DFT results

* gaseous Ru(CO)4(OH2), name: aquatetracarbonylruthenium: PBE0-D3(BJ)//ωB97X-D3(BJ) (remark: not checked against measurements) vertical ionisation energy (VIE) 7.94 eV, ionization energy (adiabatic) 6.93 eV, vertical EA 0.91 eV, adiabatic electron affinity (AEA) with the anion as a loose complex of fragments 1.94 eV, vertical detachment energy (VDE) of the anion as a loosely bound fragment complex 3.20 eV
* Nb (space group Im-3m), Ag on Nb's site at the top of the slip by 1/2[1-11] on (110): r2SCAN (remark: not checked against measurements) segregation energy at the site closest to the fault plane (negative = bound) 0.111 eV, segregation energy at the lowest-energy site near the fault (negative = bound) 0.074 eV, change in fault energy per 1% of sites, estimated for a dilute random solid solution 14.4 mJ/m²
* amorphous InGaZnO4 quenched at 3 K/ps, O atom (bonded to 1 In and 2 Ga; 2.83 Å from the defect) at interstitial H (charge -1; as H on metal; nearest metals Zn at 1.5 Å, Ga at 2.5 Å, Ga at 2.7 Å, In at 2.9 Å and Ga at 3.0 Å): r2SCAN (remark: such values missed their lab check; a learned potential made the glass; usually not the lowest form at this charge; includes a lasting rearrangement of the glass) ¹⁷O quadrupole coupling constant (C_Q) 6.21 MHz, quadrupolar asymmetry 0.21
* Si(100)-(2×1) passivated with one Cl per dimer atom (two per dimer), etch step (*Si)2(*SiCl)Si• + F2(g) → (*Si)2(*SiCl)SiF + F(g) (the dangling bond taking F from F2), surface area of 1.18 nm² per cell: HSE06-D3(BJ)//r2SCAN+rVV10 (remark: not checked against measurements; other bonds change too) reaction energy from the separated reactants to the separated products -4.09 eV
* (2×2)-O/Ru(0001) (0.25 ML, hcp hollow), surface Ru atom (bonded to 9 Ru, and to O of the adsorbate; 1.2 Å below the adsorbate-free surface's top heavy atom; one of 2 alike) beside intact adsorbed Hf(OMe)4, adsorbed at a surface density of 0.99 × 10¹⁴ per cm²: r2SCAN on r2SCAN+rVV10 geometries atoms-in-molecules (AIM) charge on Ru in the ground state 0.20 e, Q_Bader of Ru (final state, incl. core-hole charge) -0.10 e
* the gas-phase dissociation SeCl(NH2) → SeCl + NH2: ωB97M-V//ωB97X-D3(BJ) (remark: not checked against measurements) bond dissociation energy at 0 K 2.58 eV
* an O vacancy in a stack of amorphous SiO2 between Ru(0001) electrodes with 1.1 more O per nm², 2.0 Å from the electrode's outer plane at interface 1, at a site bonded to 1 Ru + 1 Si, 10.5×10¹³ per cm²: r2SCAN (remark: one site in one model; only its sign was checked against measurements) Δφ_bn (positive if EWF rises) 0.09 eV
* gaseous CrS2⁻, quartet, anion of: chromium disulfide: ωB97X-D3(BJ) distance between the central Cr atom and a coordinating S atom 2.096 Å, bond angle ∠(S–Cr–S) 171 deg